Within HSE06, Cs3KLi2P2 [Pm, #6] ([001]–[010] shear strain: +2.25%) is found to have a computed energy gap of 1.6 eV.